First-principles data

When a C_O-Ca_Hf pair in baddeleyite-type HfO2 (most stable geometry for each charge state) is calculated with HSE (remark: the supercell may bias an open shell's anisotropy; not checked against measurements), the E_f(strained) − E_f(unstrained) for q = -1 at EF = E_VBM, hydrostatic ΔV/V0 = -1.5% is 217 meV, the E_f(strained) − E_f(unstrained) for q = -1 at EF = E_VBM, hydrostatic ΔV/V0 = +1.5% is -197 meV, the strain-induced shift in formation energy under -2% in-plane biaxial strain on (001), q = -1, EF = E_VBM is 622 meV, the strain-induced shift in formation energy under +2% in-plane biaxial strain on (001), q = -1, EF = E_VBM is -601 meV, the strain-induced shift in formation energy for charge state q = -1 with EF at the valence band maximum, uniaxial stress along [100], ε = -1% is 149 meV and the strain-induced shift in formation energy for charge state q = -1 with EF at the valence band maximum, uniaxial stress along [100], ε = +1% is -155 meV.
We ran HSE on a Te_As-V_Ga pair in GaAs (most stable geometry for each charge state) (remark: the spin is unsure) and found that its change in defect formation energy at -1.5% volumetric strain under hydrostatic deformation, charge state 0 is -24 meV, its change in defect formation energy at +1.5% volumetric strain under hydrostatic deformation, charge state 0 is 0 meV, its change in defect formation energy at -2% biaxial strain in the (001) plane, most favorable orientation, charge state 0 is -138 meV, its change in defect formation energy at +2% biaxial strain in the (001) plane, most favorable orientation, charge state 0 is -76 meV, its E_form(ε = -1%) − E_form(ε = 0), uniaxial σ ∥ [110], q = 0, lowest-energy orientation is -34 meV and its E_form(ε = +1%) − E_form(ε = 0), uniaxial σ ∥ [110], q = 0, lowest-energy orientation is -28 meV.
We ran HSE on a F_O-V_O pair in zircon (ZrSiO4) (most stable geometry for each charge state) (remark: not checked against measurements) and found that its E_f(strained) − E_f(unstrained) for q = +1 at EF = E_VBM, hydrostatic ΔV/V0 = -1.5% is -61 meV, its E_f(strained) − E_f(unstrained) for q = +1 at EF = E_VBM, hydrostatic ΔV/V0 = +1.5% is 48 meV, its strain-induced shift in formation energy under -2% in-plane biaxial strain on (001), q = +1, EF = E_VBM is -117 meV, its strain-induced shift in formation energy under +2% in-plane biaxial strain on (001), q = +1, EF = E_VBM is 38 meV, its formation enthalpy change of the defect in charge state +1 with uniaxial loading along [100] to -1% strain, preferred orientation, Fermi energy at the valence-band edge is -57 meV and its formation enthalpy change of the defect in charge state +1 with uniaxial loading along [100] to +1% strain, preferred orientation, Fermi energy at the valence-band edge is -19 meV.
We ran HSE on a N_O-V_O pair in bixbyite Sc2O3 (most stable geometry for each charge state) (remark: not checked against measurements) and found that its E_f(strained) − E_f(unstrained) for q = +1 at EF = E_VBM, hydrostatic ΔV/V0 = -1.5% is 61 meV, its E_f(strained) − E_f(unstrained) for q = +1 at EF = E_VBM, hydrostatic ΔV/V0 = +1.5% is -67 meV, its change in defect formation energy at -2% biaxial strain in the (001) plane, most favorable orientation, charge state +1, Fermi level at the VBM is 49 meV, its change in defect formation energy at +2% biaxial strain in the (001) plane, most favorable orientation, charge state +1, Fermi level at the VBM is -67 meV, its formation enthalpy change of the defect in charge state +1 with uniaxial loading along [110] to -1% strain, preferred orientation, Fermi energy at the valence-band edge is -22 meV and its formation enthalpy change of the defect in charge state +1 with uniaxial loading along [110] to +1% strain, preferred orientation, Fermi energy at the valence-band edge is -30 meV.
We ran HSE on a Ge_Al-Zn_Al pair in alpha-Al2O3 (space group R-3c, #167) (most stable geometry for each charge state) (remark: not checked against measurements) and found that its change in defect formation energy at -1.5% volumetric strain under hydrostatic deformation, charge state 0 is 155 meV, its change in defect formation energy at +1.5% volumetric strain under hydrostatic deformation, charge state 0 is -150 meV, its formation energy at -2% (001) biaxial strain relative to the unstrained crystal, q = 0 is 363 meV, its formation energy at +2% (001) biaxial strain relative to the unstrained crystal, q = 0 is -348 meV, its E_form(ε = -1%) − E_form(ε = 0), uniaxial σ ∥ [100], q = 0, lowest-energy orientation is 62 meV and its E_form(ε = +1%) − E_form(ε = 0), uniaxial σ ∥ [100], q = 0, lowest-energy orientation is -63 meV.